Relaxed structures from a DFT study of these cases:
- the Co-Ti pair (Co on Cu's site and Ti on Cu's site) in Cu (Fm-3m); 108-site supercell
- Co on Cu's site in Cu (Fm-3m); 108-site supercell
- Ti on Cu's site in Cu (Fm-3m); 108-site supercell

They can include metastable forms, forms that only their symmetry keeps from distorting, and reference structures, such as a clean host or a free molecule. Many lattices were held, and may come from another functional. Learned potentials proposed many of the starting structures, and made any amorphous part.

A supercell with Co in place of Cu and Ti in place of Cu (1 Co, 106 Cu and 1 Ti atoms, net moment 1.7 μB), relaxed in r2SCAN:
108
Lattice="0 0 10.7158 10.7158 0 0 0 10.7158 0" pbc="T T T"
Cu 0.029 0.033 0
Cu 3.573 0 0
Cu 1.801 1.803 0
Cu 5.345 1.799 0
Cu 8.935 1.784 0
Cu 0.001 3.573 0
Cu 3.572 3.572 0
Cu 7.144 3.571 0
Cu 1.801 5.343 0
Cu 5.341 5.343 0
Cu 8.929 5.36 0
Cu 0.028 7.116 0
Cu 3.571 7.142 0
Cu 7.111 7.114 0
Cu 1.783 8.931 0
Cu 5.36 8.925 0
Ti 8.899 8.96 0
Co 7.149 10.711 0
Cu 1.795 0.007 1.793
Cu 5.351 0.007 1.787
Cu 8.938 0.038 1.827
Cu 0.011 1.799 1.798
Cu 3.571 1.792 1.79
Cu 7.136 1.793 1.787
Cu 1.792 3.574 1.791
Cu 5.352 3.573 1.79
Cu 8.93 3.572 1.787
Cu 0.008 5.349 1.793
Cu 7.137 5.349 1.793
Cu 3.57 5.352 1.791
Cu 1.795 7.136 1.793
Cu 5.345 7.132 1.798
Cu 8.931 7.115 1.815
Cu 0.029 8.929 1.815
Cu 3.571 8.929 1.787
Cu 7.106 8.922 1.827
Cu 0.009 0.008 3.584
Cu 3.571 0.007 3.576
Cu 7.134 0.01 3.579
Cu 1.792 1.792 3.577
Cu 5.352 1.792 3.572
Cu 8.929 1.805 3.591
Cu 0.005 3.573 3.578
Cu 3.572 3.572 3.576
Cu 7.137 3.573 3.576
Cu 8.93 5.341 3.588
Cu 1.79 5.354 3.577
Cu 5.352 5.352 3.577
Cu 0.008 7.135 3.58
Cu 3.57 7.139 3.578
Cu 7.136 7.135 3.584
Cu 1.802 8.929 3.588
Cu 5.339 8.931 3.591
Cu 8.931 8.929 3.57
Cu 1.792 0.006 5.358
Cu 5.351 0.008 5.358
Cu 8.928 0 5.358
Cu 0.005 1.793 5.358
Cu 3.573 1.791 5.358
Cu 7.136 1.793 5.358
Cu 1.79 3.572 5.358
Cu 5.353 3.571 5.358
Cu 8.928 3.574 5.358
Cu 0.005 5.353 5.358
Cu 3.572 5.354 5.358
Cu 7.138 5.352 5.358
Cu 1.791 7.139 5.358
Cu 5.351 7.139 5.358
Cu 8.931 7.142 5.358
Cu 0.002 8.928 5.358
Cu 3.57 8.931 5.358
Cu 7.143 8.931 5.358
Cu 0.009 0.008 7.132
Cu 3.571 0.007 7.14
Cu 7.134 0.01 7.137
Cu 1.792 1.792 7.139
Cu 5.352 1.792 7.144
Cu 8.929 1.805 7.125
Cu 0.005 3.573 7.138
Cu 3.572 3.572 7.14
Cu 7.137 3.573 7.14
Cu 8.93 5.341 7.128
Cu 1.79 5.354 7.139
Cu 5.352 5.352 7.139
Cu 0.008 7.135 7.136
Cu 3.57 7.139 7.138
Cu 7.136 7.135 7.132
Cu 1.802 8.929 7.128
Cu 5.339 8.931 7.125
Cu 8.931 8.929 7.146
Cu 1.795 0.007 8.923
Cu 5.351 0.007 8.929
Cu 8.938 0.038 8.889
Cu 0.011 1.799 8.918
Cu 3.571 1.792 8.926
Cu 7.136 1.793 8.929
Cu 1.792 3.574 8.924
Cu 5.352 3.573 8.926
Cu 8.93 3.572 8.929
Cu 0.008 5.349 8.923
Cu 7.137 5.349 8.923
Cu 3.57 5.352 8.924
Cu 1.795 7.136 8.923
Cu 5.345 7.132 8.918
Cu 8.931 7.115 8.901
Cu 0.029 8.929 8.901
Cu 3.571 8.929 8.929
Cu 7.106 8.922 8.889

A supercell with Co in place of Cu and Ti in place of Cu (1 Co, 106 Cu and 1 Ti atoms, net moment 2 μB), relaxed in r2SCAN:
108
Lattice="0 0 10.7158 10.7158 0 0 0 10.7158 0" pbc="T T T"
Cu -0.001 0 0
Ti 3.558 0 0
Co 7.158 0 0
Cu 1.751 1.818 0
Cu 5.384 1.813 0
Cu 8.938 1.791 0
Cu 3.571 3.571 0
Cu 7.159 3.584 0
Cu 10.701 3.593 0
Cu 1.787 5.358 0
Cu 5.359 5.358 0
Cu 8.926 5.358 0
Cu 3.571 7.145 0
Cu 7.159 7.132 0
Cu 10.701 7.123 0
Cu 1.751 8.897 0
Cu 5.384 8.903 0
Cu 8.938 8.924 0
Cu 1.751 0 1.818
Cu 5.384 0 1.813
Cu 8.938 0 1.791
Cu 3.568 1.817 1.817
Cu 7.156 1.796 1.796
Cu 10.708 1.797 1.797
Cu 1.778 3.583 1.795
Cu 5.365 3.581 1.794
Cu 8.931 3.58 1.793
Cu 3.573 5.358 1.786
Cu 7.148 5.358 1.79
Cu 10.71 5.358 1.792
Cu 1.778 7.132 1.795
Cu 5.365 7.135 1.794
Cu 8.931 7.136 1.793
Cu 3.568 8.899 1.817
Cu 7.156 8.92 1.796
Cu 10.708 8.919 1.797
Cu 3.571 0 3.571
Cu 7.159 0 3.584
Cu 10.701 0 3.593
Cu 1.778 1.795 3.583
Cu 5.365 1.794 3.581
Cu 8.931 1.793 3.58
Cu 3.573 3.588 3.588
Cu 7.148 3.577 3.577
Cu 10.711 3.578 3.578
Cu 1.782 5.358 3.578
Cu 5.364 5.358 3.577
Cu 8.928 5.358 3.577
Cu 3.573 7.127 3.588
Cu 7.148 7.139 3.577
Cu 10.711 7.138 3.578
Cu 1.778 8.921 3.583
Cu 5.365 8.922 3.581
Cu 8.931 8.923 3.58
Cu 1.787 0 5.358
Cu 5.359 0 5.358
Cu 8.926 0 5.358
Cu 3.573 1.786 5.358
Cu 7.148 1.79 5.358
Cu 10.71 1.792 5.358
Cu 1.782 3.578 5.358
Cu 5.364 3.577 5.358
Cu 8.928 3.577 5.358
Cu 3.575 5.358 5.358
Cu 7.147 5.358 5.358
Cu 10.711 5.358 5.358
Cu 1.782 7.137 5.358
Cu 5.364 7.139 5.358
Cu 8.928 7.139 5.358
Cu 3.573 8.93 5.358
Cu 7.148 8.926 5.358
Cu 10.71 8.924 5.358
Cu 3.571 0 7.145
Cu 7.159 0 7.132
Cu 10.701 0 7.123
Cu 1.778 1.795 7.132
Cu 5.365 1.794 7.135
Cu 8.931 1.793 7.136
Cu 3.573 3.588 7.127
Cu 7.148 3.577 7.139
Cu 10.711 3.578 7.138
Cu 1.782 5.358 7.137
Cu 5.364 5.358 7.139
Cu 8.928 5.358 7.139
Cu 3.573 7.127 7.127
Cu 7.148 7.139 7.139
Cu 10.711 7.138 7.138
Cu 1.778 8.921 7.132
Cu 5.365 8.922 7.135
Cu 8.931 8.923 7.136
Cu 1.751 0 8.897
Cu 5.384 0 8.903
Cu 8.938 0 8.924
Cu 3.568 1.817 8.899
Cu 7.156 1.796 8.92
Cu 10.708 1.797 8.919
Cu 1.778 3.583 8.921
Cu 5.365 3.581 8.922
Cu 8.931 3.58 8.923
Cu 3.573 5.358 8.93
Cu 7.148 5.358 8.926
Cu 10.71 5.358 8.924
Cu 1.778 7.132 8.921
Cu 5.365 7.135 8.922
Cu 8.931 7.136 8.923
Cu 3.568 8.899 8.899
Cu 7.156 8.92 8.92
Cu 10.708 8.919 8.919

A supercell with Co in place of Cu and Ti in place of Cu (1 Co, 106 Cu and 1 Ti atoms, net moment 2.1 μB), relaxed in r2SCAN:
108
Lattice="0 0 10.7158 10.7158 0 0 0 10.7158 0" pbc="T T T"
Cu 1.802 1.786 0.016
Cu 5.34 1.789 0.015
Cu 8.934 1.79 0.001
Cu 0.009 3.581 0.009
Cu 3.571 3.578 0.006
Cu 7.136 3.577 0.011
Cu 1.79 5.362 0.005
Cu 5.354 5.362 0.005
Cu 8.93 5.374 0.016
Cu 0.006 7.143 0.006
Cu 3.571 7.143 0.005
Cu 7.139 7.145 0.005
Cu 1.79 8.926 0.005
Cu 5.352 8.924 0.004
Cu 8.932 8.912 0.015
Cu 0.005 10.708 0.011
Cu 3.573 10.71 0.005
Co 7.139 10.711 0.01
Cu 8.933 0 1.792
Cu 0.003 1.788 1.788
Cu 3.57 1.787 1.786
Cu 7.144 1.789 1.792
Cu 1.792 3.578 1.786
Cu 5.351 3.578 1.787
Cu 8.932 3.575 1.788
Cu 0.006 5.364 1.786
Cu 3.571 5.363 1.786
Cu 7.138 5.364 1.786
Cu 1.791 7.143 1.786
Cu 5.352 7.142 1.787
Cu 8.931 7.142 1.786
Cu 0.006 8.923 1.787
Cu 3.57 8.924 1.787
Cu 7.138 8.921 1.788
Cu 1.792 10.71 1.786
Cu 5.349 10.71 1.788
Cu 1.803 1.786 3.556
Cu 5.339 1.787 3.557
Cu 8.932 1.788 3.576
Cu 0.009 3.581 3.563
Cu 3.571 3.578 3.566
Cu 7.136 3.582 3.564
Cu 1.791 5.363 3.567
Cu 5.353 5.362 3.568
Cu 8.93 5.375 3.556
Cu 0.006 7.143 3.566
Cu 3.572 7.144 3.567
Cu 7.138 7.142 3.568
Cu 1.79 8.925 3.568
Cu 5.352 8.924 3.569
Cu 8.931 8.911 3.557
Cu 0.01 10.707 3.564
Cu 3.57 10.71 3.568
Cu 7.135 10.707 3.561
Cu 0.032 1.787 5.328
Cu 7.113 1.786 5.327
Cu 1.796 3.581 5.35
Cu 5.347 3.581 5.349
Cu 8.931 3.603 5.328
Cu 0.009 5.368 5.35
Cu 0.009 8.919 5.349
Cu 8.93 10.685 5.327
Cu 3.57 1.786 5.357
Cu 3.571 5.364 5.352
Cu 7.135 5.367 5.35
Cu 1.792 7.143 5.352
Cu 5.351 7.143 5.352
Cu 8.93 7.142 5.357
Cu 3.571 8.923 5.352
Cu 7.135 8.919 5.351
Cu 1.795 10.707 5.35
Cu 5.347 10.707 5.351
Cu 1.785 1.786 7.143
Cu 5.356 1.788 7.142
Ti 8.93 1.786 7.142
Cu 0.031 3.603 7.144
Cu 3.571 3.573 7.144
Cu 7.112 3.602 7.144
Cu 1.803 5.375 7.144
Cu 5.341 5.374 7.143
Cu 8.93 5.357 7.143
Cu 0.001 7.143 7.144
Cu 3.572 7.144 7.144
Cu 7.142 7.142 7.143
Cu 1.802 8.913 7.143
Cu 5.34 8.912 7.143
Cu 8.931 8.928 7.142
Cu 0.03 10.684 7.144
Cu 3.57 10.714 7.143
Cu 7.113 10.685 7.145
Cu 3.57 1.788 8.929
Cu 1.796 3.581 8.938
Cu 5.346 3.582 8.937
Cu 0.01 5.368 8.938
Cu 3.571 5.364 8.935
Cu 7.135 5.366 8.939
Cu 1.792 7.143 8.935
Cu 5.351 7.142 8.934
Cu 8.931 7.142 8.929
Cu 0.01 8.918 8.937
Cu 3.57 8.923 8.934
Cu 7.136 8.917 8.934
Cu 1.795 10.707 8.939
Cu 5.345 10.708 8.934
Cu 0.032 1.788 8.958
Cu 7.114 1.788 8.956
Cu 8.932 3.604 8.958
Cu 8.932 10.685 8.956
